PBEsol on r2SCAN geometries gives a Co dopant on a Ta site in Ta2AlC (P6_3/mmc, No. 194) a local magnetic moment on Co of 0.37 Bohr magnetons.

r2SCAN predicts that diffusion of interstitial Co in Ti2AlC (P6_3/mmc, No. 194) has a transition-state cobalt magnetic moment of 1.23 Bohr magnetons, a saddle-point relaxation volume of 7.7 Å^3, a closest Co-Al contact in the saddle-point configuration of 2.22 Å and a closest Co-Ti contact in the saddle-point configuration of 2.48 Å.

r2SCAN predicts that Co_Al at the (110) APB in nickel monoaluminide (NiAl) (Pm-3m, No. 221) (1/2[1-11] shift, after a sideways translation away from the ideal geometry) has a magnetic moment of Co at the site nearest the fault plane of 1.81 Bohr magnetons and a magnetic moment of the cobalt atom at a site remote from the fault plane of 1.94 Bohr magnetons.